Simulation summary

Compound & Space group & Case & Functional & Remark & Result \\
\hline
gas-phase ion-pair formation e⁻ + NbO(OMe) → NbO⁺ + OCH3⁻ + e⁻ & - & - & PBE0-D3(BJ)//ωB97X-D3(BJ) & not checked against measurements & thermochemical reaction threshold ΔE(0 K) 9.86 eV \\
the reactant complex of the gas-phase oxygen transfer Ru(tmm)(CO)2 + N2O → RuO(tmm)(CO)2 + N2 & - & singlet; tmm: trimethylenemethane & ωB97M-V//ωB97X-D3(BJ) & not checked against measurements & enthalpy relative to the separated reactants at 298 K -69.5 kJ mol⁻¹ \\
pristine Si(001)(2×1) & - & band of the Si-H stretch of SiH bonded to three Si (one mode per cell) at the reacting site after the step SiH3CH3(g) → SiH2CH3* + H* (at neighbouring atoms of two dimers in one row (bare Si and bare Ge)), cell area 2.4 nm² & r2SCAN+rVV10 & not checked against measurements; this method's intensities are noisy on Si and Ge, and weak ones by twofold or more; the product may have lower forms & per-cell infrared absorption intensity for light polarized normal to the surface 15 km/mol \\
AuAl & P2₁/m, monoclinic & Au self-interstitial, beta = 92° & GGA-PBEsol & the same calculation in r2SCAN missed its lab check on diffusion in compounds & QD across (001), sum of formation and migration energies, stoichiometric crystal, 300 °C 2.68 eV \\
gaseous CH2=CMeCOOMe & - & name: methyl methacrylate & B2GP-PLYP-D3(BJ)//ωB97X-D3(BJ) & - & VIE 9.98 eV; adiabatic ionization energy 9.43 eV \\
the bcc W(110) / 4 atomic planes of rock-salt TiN(001) / bcc W(110) junction & - & listed from the bottom up, matched at 15:12:15 surface cells, strained by up to 2.2%, each crystal's close-packed rows turned from the last one's by 8° then 8° & LAK + Landauer transport & the same calculation in r2SCAN missed its lab check on sharp joins of pure metals; an idealized interface & areal resistance 2.87 fΩ m²; average electron reflection coefficient 66.6 %; Landauer G/A 0.2319 ×10¹⁵ S/m² \\
hydroxylated monoclinic ZrO2(-111), with 4.5 bridging OH per nm² & - & reaction O-H* + SiH(NMe2)3 → O-SiH(NMe2)2* + HNMe2 (first ligand exchange), 1.33 nm² cell & r2SCAN+rVV10 & a more strongly bound state lies off this path & zero-point correction to Ea from the adsorbed state 0.05 eV; ZPE(adsorbed state before reaction) − ZPE(separated reactants) 0.01 eV \\
hydrogen interstitial at the coincident-site interface joining RuAl(110) to the Ti-terminated TiN(111) face & - & area per solute 1.64 nm², supercell with 13:21 surface cells, rotation angle 11.3°, in-plane strains in TiN of 1.7% and -1.2% & r²SCAN & not checked against measurements; an idealized interface, with no sites tried inside the TiN; the conductor would break within itself first & E_seg^FS, interstitial solute from bulk RuAl to the RuAl fracture surface (negative = bound) -1.11 eV \\
amorphous WO3 with 4.1 OH per nm² (a model of tungsten's native oxide), carrying the product of O-H* + MoO2Cl2 → O-MoO2Cl* + HCl & - & reaction MoO2Cl* + H2 → (MoO2Cl·H2)* (with its H-H bond parted), 1.46 nm² supercell & r2SCAN+rVV10 & one patch of a glass that a learned potential made; the precursor's own reaction is doubtful & H-O distance at the transition state (a bond that the reaction forms, shorter of two) 1.27 Å; H-O distance at the transition state (a bond that the reaction forms, longer of two) 1.29 Å; transition-state distance of the cleaved H-H bond 1.05 Å; minimum possible magnitude of the transition state's imaginary frequency 1689 cm-1 \\
surface step Ru(CH₃)F₄* + H* → RuF₄* + CH₄* on the (0001) face of ruthenium & - & - & RPBE//rev-vdW-DF2 & - & barrier height from the separately adsorbed reactants 1.29 eV \\
cyclo[CH(SiH)CHCHCHCH]* → cyclo[CH(Si)CHCHCHCH]* + H* on Ni/Si-terminated NiSi(111) & - & - & rev-vdW-DF2 & not checked against measurements & reaction energy for separately adsorbed reactants and products -0.63 eV \\
amorphous In-Ga-Zn oxide (In:Ga:Zn = 4:1:1) & - & O atom (bonded to 2 In, 1 Ga and 1 Zn; 2.94 Å from the defect) at interstitial H (charge +1; as a hydroxyl; nearest metals Ga at 2.5 Å, In at 2.5 Å, In at 2.5 Å, Zn at 2.7 Å and In at 3.3 Å) & r²SCAN & not checked against measurements; a learned potential made the glass; without the cell's charged background, about 0.2 eV higher per unit of positive charge; with the core hole its sign may differ & initial-state chemical shift of the O 1s binding energy from its mean in the defect-free film 0.07 eV; initial-state O 1s core-level binding energy shift relative to the same atom in the defect-free structure 0.08 eV \\
Cl atom transfer from adsorbed SiCl₂F to the Si-terminated C54-TiSi₂(111) surface, leaving SiClF* & - & - & rev-vdW-DF2 & the saddle has no imaginary mode on a rigid slab & Si-Cl bond length in the transition state (breaking bond) 3.82 Å; net adsorbate charge at the transition state from Bader analysis -0.91 e; ΔZPE‡ (forward) -0.01 eV \\
CsCl-type RhAl(110) / 4 atomic planes of bcc Ta(110) / CsCl-type RhAl(110) junction & - & bottom-to-top order, 4:6:4 commensurate interface supercell (surface cells per layer), max. strain 2.7%, layer-to-layer twist of close-packed rows 16°, then 16° & r2SCAN + Landauer transport & this method missed its lab check on sharp joins of pure metals; an idealized interface & areal resistance 7.94 fΩ m²; average electron reflection coefficient 77.3 %; Landauer G/A 0.09737 ×10¹⁵ S/m² \\
non-crystalline SiO₂ & - & reaction Si-O + HF → Si-F + H-O of one molecule with one Si-O bond, scission of a representative 1.62 Å bond, with 4 O around the attacked silicon and 2 Si subtending 128° at the leaving oxygen & r2SCAN on r2SCAN+rVV10 geometries & barely checked against measurements; a learned potential made the glass; probably about 0.2 eV too low, to judge by coupled cluster on molecules & ΔE‡ (relative to the separated gas molecule and glass) 1.03 eV; Ea (from the molecule's lowest state next to the bond) 1.26 eV \\
L10 PtZn & P4/mmm & - & r²SCAN & not checked against measurements & combined area of the spin-up and spin-down Fermi surfaces 28.6 Å⁻²; Fermi velocity averaged over the Fermi surface 12.7 ×10⁵ m/s; DOS at EF 0.209 states/(eV atom) \\
Sr-doped m-ZrO₂ (P21/c), 3.12 cat% Sr, with 1.56% compensating O vacancies & - & in-plane lattice fixed to the polar phase's (001) plane at -2% biaxial strain, most stable orientation of this phase, one Zr₃₁SrO₆₃ special quasirandom structure & r²SCAN & not checked against measurements & εr^S (static, mean) 19.3; ε⊥ at constant strain (long axis ∥ film normal, twofold axis in the film plane) 16.6; orientationally averaged ε∞ 4.83; smallest principal component of the clamped static dielectric tensor 16.3; intermediate principal low-frequency dielectric constant at constant strain, ionic plus electronic 20.5; highest principal static relative permittivity at constant strain 21.1 \\
ligand-dissociation step Mo(cyclo[C(CHCH₃)CHCHCHCHCH])* ⟶ Mo* + cyclo[C(CHCH₃)CHCHCHCHCH]* at the Mo(111) surface & - & - & RPBE//rev-vdW-DF2 & this method puts whole depositions too far uphill & reaction energy for separately adsorbed reactants and products 0.63 eV \\
RuSi & Pm-3m & 0.2 at.% excess Ru & r2SCAN + transition-state theory with r2SCAN vibrations & this method missed its lab check on diffusion in compounds; a lower path may exist & Ea of the net-transport (non-tracer) diffusivity of Si at 300 °C 1.95 eV; log₁₀(D / cm² s⁻¹) for net Si transport at 100 °C (non-tracer) -29.7; log₁₀(D / cm² s⁻¹) for net Si transport at 300 °C (non-tracer) -20.5; log₁₀(D / cm² s⁻¹) for net Si transport at 400 °C (non-tracer) -17.9; frequency factor D0 for net Si transport (not the tracer value) 0.0004 cm²/s; activation volume describing the pressure dependence of the net-transport, non-tracer diffusivity of Si 0.56 atomic volumes \\
amorphous InGaZnO₄ (a-InGaZnO₄) & - & Zn atom (bonded to 3 O and 1 H; to 4 O without the defect; 1.71 Å from the defect) at an O vacancy holding one H (charge +1; as H on metal; the missing O was bonded to 1 Ga and 3 Zn; nearest metals Zn at 1.8 Å, Zn at 1.9 Å, Zn at 2.6 Å, Ga at 3.0 Å and In at 3.4 Å) & r²SCAN & such values missed their lab check; a learned potential made the glass; the sign means little, as η is near 1 & electric quadrupole interaction constant C_Q(⁶⁷Zn) 14.6 MHz; EFG tensor asymmetry 0.99 \\
SrIrIn4 & Pmma & r2SCAN structure, axes b < c < a & HSE & - & Fermi velocity averaged over the Fermi surface 8.15 ×10⁵ m/s \\
amorphous In₂O₃ (a-In₂O₃) & - & In atom (neighbours O at 2.10, 2.14, 2.22, 2.25, 2.29 and 2.30 Å; nearest metal In at 3.25 Å), quenched, defect-free, sample ID 3 & HSE06 ΔSCF on r2SCAN geometries & not checked against measurements; a learned potential made the glass & EB(In 3d) − ⟨EB(In 3d, defect-free film)⟩ 0.24 eV \\
asymmetric 33.6° grain boundary (-2 -13 5)/(-3 -3 2) (Σ33) in fcc Au & - & - & PBEsol + SOC + Landauer transport & the same calculation in r2SCAN missed its lab check; a form of nearly equal energy has another resistance & areal resistance 0.353 fΩ m²; R̄ (incident from (2̄ 1̄3 5) grain) 25.2 %; R̄ (incident from (3̄ 3̄ 2) grain) 21.6 %; Landauer G/A 0.6642 ×10¹⁵ S/m² \\
the transition state of the gas-phase protolysis RuCp2 + HCOOH → Ru(HCOO)Cp + CpH & - & singlet path & ωB97X-D3(BJ) & - & length of the developing hydrogen–carbon bond 1.14 Å; Mayer's bond order for the nascent hydrogen-carbon bond 0.80 \\
SiHBr₃ on W(110) & - & - & detailed balance with unit sticking on r2SCAN+rVV10//rev-vdW-DF2 & the same calculation in rev-vdW-DF2 missed its lab check on binding energies; some starts fell apart, so it may be short-lived & common logarithm of the desorption rate coefficient k_des in s⁻¹ at 200 °C 5.9; common logarithm of the desorption rate coefficient k_des in s⁻¹ at 300 °C 7.7; common logarithm of the desorption rate coefficient k_des in s⁻¹ at 400 °C 9.0 \\
adsorbate-free Cu(111) & - & C atom (in C4H13AlN; bonded to 3 H and C) of reacted AlH3(NEtMe2) (split into C4H13AlN (on Cu) and H (on Cu)), coverage 1.14 × 10¹⁴ cm⁻² & r2SCAN on r2SCAN+rVV10 geometries & other products may be lower; the hole is probably overscreened in this small cell & Bader charge of C with the core hole (hole charge included) -1.14 e; number of electrons gained by the adsorbate on core-hole formation from Bader analysis, which overestimates the charge transfer 0.46 \\
gas-phase reaction MoBr3 → MoBr2 + Br & - & - & CCSD(T)//PBE0-D3(BJ) & not checked against measurements & molar reaction enthalpy at 298 K 319.7 kJ mol⁻¹ \\
Si₄₀O₄₀N₁₈C₁₀H₁₄ model of amorphous SiOCN with 11 at.% hydrogen & - & reaction Si-N + H2 → Si-H + H-N of one molecule with one Si-N bond, at one 1.74 Å bond picked for a low transition state, with the attacked Si bonded to 1 O, 1 N and 2 C, and the leaving N to 1 H and 2 Si at angles of 113° and 121° to the bond & PBE0-D3(BJ) on r2SCAN+rVV10 geometries & the same calculation in r2SCAN+rVV10 missed its lab check on reaction energies; the glass is a bond-switching model & product-state energy with the free molecule plus empty glass as the zero of energy (negative = more stable) 0.65 eV \\
amorphous TiO2 with 4.1 OH per nm² & - & reaction O-[C4H12NSi]* + Ti(NMe2)4 → O-Ti(NMe2)3* + [C4H12NSi]NMe2* (Ti(NMe2)4 = tetrakis(dimethylamido)titanium) at a full inhibitor layer of bis(dimethylamino)dimethylsilane (bound by SiMe2(NMe2)2 + H* → SiC4H12N* + C2H7N; 2.0 per nm²), 1.46 nm² cell & optB88-vdW//r2SCAN+rVV10 & not checked against measurements; one patch of a glass that a learned potential made & ΔE, separated reactants → adsorbed products -0.64 eV \\
attack of HF₂⁻, accompanied by NH₄⁺, that cleaves the Si–O bond of Si(OSiH₃)₂(OH)-OSiH₃ (a molecular model of SiO₂) in water & - & 3 more waters included explicitly, 1 mol dm⁻³ etchant with its components already associated, proceeds associatively & ωB97M-V/SMD//B3LYP-D4 & this method missed its lab check & Gibbs free energy barrier at 25 °C (largest rise from the reactants or any preceding minimum) 56.1 kJ mol⁻¹; log10 of the per-bond transition state theory rate in s⁻¹ at 25 °C with 1 M preformed etchant complex 3.0 \\
fcc Ir(111)/N (12.1 atoms/nm²)/fcc Ir(111) interface & - & from bottom to top, no twist between close-packed directions, aligned leads & r²SCAN & this method missed its lab check; an idealized interface & W_sep (weakest cleavage plane) 2.15 J m⁻² \\
(401) TB in β-Ga₂O₃ & - & - & r²SCAN & - & nearest-neighbor Ga-Ga distance 2.97 Å; d_min(Ga-O) 1.77 Å; nearest-neighbor O-O distance 2.56 Å \\